Calculated properties

Compound, Case, Method, Remark, Result
clean copper (111) surface, "reaction HfI4 → HfI3* + I* at a full inhibitor layer of acetic acid (bound by AcOH → C2H3O2* + ½ H2; 6.7 per nm²), less one molecule per cell,, lateral cell area 1.48 nm², under 10 Pa of gas", transition-state theory on r²SCAN+rVV10, "not checked against measurements; from a constrained structure, not a true saddle; the inhibitors move aside, over an unknown barrier; the top may be a constrained point on the way into the layer; with estimated vibrations", "base-10 logarithm of the Arrhenius A factor for reaction from the adsorbed precursor state in s⁻¹ at 250 °C 13.1; log10 of the forward rate constant from the adsorbed state (s⁻¹) at 250 °C 7.8; log10 of the reverse rate constant in s⁻¹ at 250 °C -12.4; base-10 logarithm of the reactive sticking coefficient, 250 °C -4.1"
clean tungsten (110) surface, "reaction Zr(NMe2)4 → Zr(NMe2)3* + NMe2* (Zr(NMe2)4 = tetrakis(dimethylamido)zirconium) at a full inhibitor layer of aniline (bound by aniline → C6H6N* + ½ H2; 2.7 per nm²), lateral cell area 1.48 nm², under 10 Pa of gas", transition-state theory on r²SCAN+rVV10, not checked against measurements; an unconfirmed saddle; with estimated vibrations, base-10 logarithm of the Arrhenius A factor for reaction from the adsorbed precursor state in s⁻¹ at 250 °C 8.4; log10 of the forward rate constant from the adsorbed state (s⁻¹) at 250 °C -10.8
pristine (100) surface of TiN, "reaction Mo(CO)6 → Mo(CO)5* + CO* at a full inhibitor layer of butyltrihydroxysilane (bound by Si(nBu)(OH)3 → SiC4H11O3* + ½ H2; 5.6 per nm²), less one molecule per cell,, lateral cell area 1.78 nm², under 10 Pa of gas", transition-state theory on r²SCAN+rVV10, "not checked against measurements; a surface atom is drawn up, over an unknown barrier; from a constrained structure, not a true saddle; its electronic state is in doubt; with estimated vibrations", base-10 logarithm of the Arrhenius A factor for reaction from the adsorbed precursor state in s⁻¹ at 250 °C 10.6; log10 of the forward rate constant from the adsorbed state (s⁻¹) at 250 °C -45.8
a-HfO2 with 6.7 F/nm², "reaction MoO2Cl2 → MoO2Cl* + Cl* at a full inhibitor layer of butanethiol (bound by BuSH + F* → C4H9S* + HF; 4.2 per nm²), less one molecule per cell,, lateral cell area 1.19 nm², under 10 Pa of gas", transition-state theory on r²SCAN+rVV10, not checked against measurements; an unconfirmed saddle; one patch of a glass that a learned potential made; the slab has a lower form; with estimated vibrations, base-10 logarithm of the Arrhenius A factor for reaction from the adsorbed precursor state in s⁻¹ at 400 °C 13.2
clean ruthenium (0001) surface, "reaction [C8H18O3P]H* + HfCp(NMe2)3 → [C8H18O3P]Hf(C5H5)(NMe2)2* + HNMe2 (HfCp(NMe2)3 = (cyclopentadienyl)tris(dimethylamido)hafnium) at a full inhibitor layer of octylphosphonic acid (bound by OctPO3H2 → PC8H18O3* + ½ H2; 5.7 per nm²), lateral cell area 1.57 nm², under 10 Pa of gas", transition-state theory on r²SCAN+rVV10, "not checked against measurements; a lower path may exist; a structure isn't fully relaxed; an inhibitor lifts off the surface, over an unknown barrier; from a constrained structure, not a true saddle; with estimated vibrations", base-10 logarithm of the Arrhenius A factor for reaction from the adsorbed precursor state in s⁻¹ at 250 °C 8.4; log10 of the forward rate constant from the adsorbed state (s⁻¹) at 250 °C -93.7